Simulation summary

When the (11-20) Au2Sb surface in P63/mmc (4.2 Å slab) is calculated with HSE06 hybrid DFT (remark: doubtful), the N(E) within ~0.2 eV of EF is 0.451 states/eV per atom. We ran r²SCAN+SOC on a neutral Ag-on-Sc antisite (4-fold site) in Sc6AgTe2 in P-62m (27-atom cell, from the pure elements) (remark: doubtful: it includes the strain energy of another functional's geometry) and found that its formation energy is 0.7 eV. When V3Pt5 in Amm2 is calculated with MACE-MPA-0 (machine-learned potential), the θD from the mean sound velocity is 317.7 K. We ran SevenNet-0 (machine-learned potential) on the (110) Ti2MnFe surface in P4/mmm (4.1 Å slab) and found that its surface energy σ is 2.1 J/m^2. We ran HSE06 hybrid DFT on oxygen-site nitrogen (N(O)) in MgLa2YO in P4/mmm (1/6 substitution) and found that its N(E) within ~0.4 eV of EF is 0.693 states/eV per atom. We ran r²SCAN+rVV10 on neutral interstitial hydrogen (H(i)) in RbMnVBr6 in P312 (cell size N_atoms = 27) and found that its spin polarization near the Fermi level is 100 %, its net spin magnetisation per cell is 22 μB and its largest atomic spin magnetic moment is 4.587 μB. When the (100) La3Pd surface in Pnma (7.2 Å slab) is calculated with HSE06 hybrid DFT (remark: doubtful: it includes the strain energy of another functional's geometry), the surface energy σ is 0.8 J/m^2. When F substituting for O (site 3 of 3) in Ca3ZnO4 in Pmn21 (1 in 16) is calculated with AM05, the calculated max. energy gap near EF is 2.249 eV and the calculated electronic gap between occupied and empty levels is 0.000 eV. We ran HSE06 hybrid DFT on the (110) Sc4TiIr5 surface in P4/mmm (8.7 Å slab) and found that its calculated band gap is 0.0 eV. When Y3NiPtAg3 in P-62c is calculated with WC (remark: doubtful: it includes the strain energy of another functional's geometry), the energy relative to the composition-weighted average of Y3Pt2Ag3 and Y3Ni2Ag3 in their P-62m forms is 6.904 meV/atom. We ran SG4 on carbon-site boron (B(C)) in HfNb3CN2 in C2 (1/5 substitution) and found that its N(E) within ~0.4 eV of EF is 0.403 states/eV per atom. We ran DFT-LDA on neutral aluminum on the titanium site (Al(Ti)) (site 2 of 3) in Ti5Al2N3 in R-3m (cell size N_atoms = 40) and found that its N(E) within ~0.4 eV of EF is 0.453 states/eV per atom. We ran HSE06 hybrid DFT on a (110) film of Ba2ZnIn (about 14 Å thick, with Sr for the outermost Ba) and found that its N(E) within ~0.2 eV of EF is 0.723 states/eV per atom. When AgPdAuSn4 in P2/m is calculated with r2SCAN meta-GGA, the volume is 23 A^3/atom. When CaMgZn2Se4 in Amm2 is calculated with WC, the frequency of the highest optical mode at Γ in the computed cell is 293.2 cm^-1. We ran M06-HF on RbSc5Te7Se in Cm and found that its calculated band gap is 5.9 eV.